First-principles data

[PBEsol+SOC] PuRu (space group Pm-3m), (110) surface, 9.4 Å film (remark: doubtful): magnetic moment per atom = 1.96 μB/atom
[DFT-r2SCAN] ScPtPdIn (space group F-43m): unit-cell parameter a = 6.536 Å